Simulation summary

formula, system, theory, remark, mean length of the stretching bonds [Å], Cartesian force constant between the bond's two atoms (along the bond) [eV/Å²]
"hydroxylated α-cristobalite SiO₂(101) (single silanols, 4.9 OH/nm²)", "band of the O-H stretch of OH bonded to Si (one mode per cell) at the reacting site after the step Si-O-H* + HfCl4 → Si-O-HfCl3* + HCl (earlier: SiCl4 binds at O-H and loses Cl as HCl, then H2O replaces the grafted group's Cl with OH, releasing HCl (three times)), cell area 1.6 nm²", r2SCAN+rVV10, the product may have lower forms, 0.959, 51.1